## HfO2, recoiling O atom, monoclinic baddeleyite structure, axes a < b < c, β = 99°, bonded to 4 Hf, 192-atom cell at 0 K, kicked about 3° off the line of one of its bonds, away from that neighbour, 43° from pointing at a bonded neighbour, 129° from the c axis, on a line that passes 0.9 Å from the O atom 3.7 Å ahead
r²SCAN molecular dynamics results
remark: not checked against measurements
excess energy of the relaxed damaged cell over the undamaged cell following a recoil of 35.7 eV: 5.39 eV

## the aqueous cleavage of the Si-N bond of Si(NH2)2(OH)-N(SiH3)2 (a cluster model of silicon nitride) by water (helped by NH3), 3 further explicit waters, etchant at 1 mol/L, associative path
B3LYP-D4/C-PCM results
remark: this method missed its lab check; probably overstates the barrier, as another protonated group would leave first; ωB97M-V's Si-N barriers are far below those from measured etch rates
ΔG at 25 °C from the lower to the upper of the two points defining the ωB97M-V barrier: 81.8 kJ mol⁻¹

## wurtzite GaN (P63mc), V(Ga)–Ca(Ga) complex, net spin 1 μB at charge +1 and 0 μB at charge 0
HISS results
remark: the same atoms are lower as another defect; such values missed their lab check
luminescence band width at 0 K for capture of an electron by the defect with charge +1: 0.44 eV
full width at half maximum of the emission band at 0 K for hole capture at charge 0: 0.42 eV

## rocksalt MgO/ZnO (001) superlattice, 1 and 1 cation planes in turn, stress-free, space group P4/mmm, pseudocubic axes a ≤ b
r²SCAN+rVV10 results
remark: not checked against measurements
a-axis lattice constant: 4.229 Å
unit-cell dimension b: 4.229 Å
c-axis length: 4.222 Å
volume per formula unit: 18.88 Å3

## bilayer of MoSiGeN4 (N-Si-N-Mo-N-Ge-N from the bottom) on MoSiGeN4 (N-Ge-N-Mo-N-Si-N from the bottom) midway between AbBcBbA BaAcAaB and AbBcBbA CbBaBbC stacking, sites lettered from the bottom, anions in capitals
r²SCAN+rVV10 results
remark: not checked against measurements
energy relative to AbBcBbA BaAcAaB stacking: 40.76 meV per unit cell
interlayer distance between facing atomic planes: 3.102 Å

## a-InGaZnO (In:Ga:Zn = 2:1:3), Ga atom (bonded to 4 O; 2.07 Å from the defect) at an O vacancy (charge +2; the missing O was bonded to 2 Ga and 2 Zn; nearest metals Ga at 2.1 Å, Zn at 2.2 Å, Zn at 2.4 Å, Ga at 2.4 Å and Zn at 3.2 Å)
DFT-r2SCAN results
remark: not checked against measurements; a learned potential made the glass; without the cell's charged background, about 0.2 eV higher per unit of positive charge; with the core hole its sign may differ
initial-state chemical shift of the Ga 1s binding energy from its mean in the defect-free film: 0.44 eV
initial-state contribution to the Ga 1s binding energy shift, referenced to the same atom with no defect present: 0.57 eV

## NbSi2 (P6222), free-standing 0.43 nm thick (10-11) film, 11 atomic layers, both faces Si-terminated and cut 0.67 Å above the next Si layer
PBEsol on rescaled r²SCAN geometries results
remark: the relaxation wasn't fully converged; functionals differ widely on its moments
maximum atomic magnetic moment: 0.11 μ_B
lowest site magnetic moment (largest moment taken as positive): 0.00 μ_B
Σμ_i over all atoms in the 11-atom cell: 0.17 μ_B

## CaTiO3/CaZrO3 superlattice (perovskite structure, (001) orientation), 1 and 1 cation planes in turn, stress-free, space group P21, pseudocubic axes a ≤ b, single domain at 0 K and fixed strain
DFT (LDA) results
remark: the same calculation in r2SCAN+rVV10 missed its lab check; the cell is polar, so this may be a frozen ferroelectric's response; r2SCAN+rVV10 overestimates undoped CaTiO3's permittivity
directionally averaged static relative permittivity ε_r: 63.2
static dielectric constant perpendicular to the layers: 45.3
zero-frequency relative permittivity along a: 92.8
b-axis static k value: 51.7
static dielectric constant along c: 45.3

## zinc-blende InP (F-43m), V(In)–Se(P) complex, charge -1, spin 1/2, about Cs symmetry, nucleus: P with 3 In at 2.55 Å, with the most spin
DFT-HSE06 results
remark: the isotropic part lacks core polarization
isotropic ³¹P hyperfine coupling constant: 285 MHz
dipolar ³¹P hyperfine coupling T (A∥ = A_iso + 2T): 239 MHz

## the reaction Ti(cyclo[CCHCHCHCH])* → Ti* + cyclo[CCHCHCHCH]* on N/Ti-terminated TiN(100)
optB88-vdW//rev-vdW-DF2 results
remark: this method puts whole depositions too far uphill
ΔE_r (each adsorbed species calculated separately): 2.30 eV

## tetragonal SrTiO3 (I4/mcm), Cd on Ti's site, charge -1, spin 1/2, about C1 symmetry, nucleus: Cd with 6 O at 2.14 to 2.22 Å, part of the defect, 4.38 Å from the atom with the most spin
DFT-HSE06 results
remark: this charge is never the stable one; some of the distortion may be the host's own; the isotropic part lacks core polarization
¹¹¹Cd isotropic hyperfine coupling constant: 62.5 MHz
b(¹¹¹Cd) [A∥ = a + 2b]: -17.6 MHz

## NiCl(ads) + H(ads) → Ni(ads) + HCl(ads) on Al-terminated Ni2Al3(10-11)
r²SCAN+rVV10//rev-vdW-DF2 results
remark: the same calculation in rev-vdW-DF2 missed its lab check; the path's real top is probably higher; only an estimate, as no saddle converged
transition-state energy relative to the separately adsorbed reactants: 2.70 eV